First-principles data

- La4Ni4As2SbP (Imm2): optB86b-vdW (remark: doubtful: it includes the strain energy of another functional's geometry) energy relative to the composition-weighted average of La$_2$Ni$_2$AsP and La$_2$Ni$_2$AsSb in their P$\bar{6}$m2 forms -1.438 meV/atom